DFT results

At the RPBE ΔSCF on r2SCAN+rVV10 geometries level, a Cl atom (in Cl2Si; bonded to Si, and to Ru of the surface) of reacted SiCl4 (split into Cl2Si (on O and Ru) and 2 × Cl (on Ru)) on (0001) face of ruthenium with 25% of its hcp hollows filled by oxygen in a 2×2 superstructure (coverage 0.99 per nm²) (remark: not checked against measurements; other products may be lower) shows a Cl 2p3/2 binding energy plus the adsorbate-free surface's work function minus the 2p3/2 binding energy of Cl bonded to Si in gaseous SiCl$_4$ of -2.78 eV.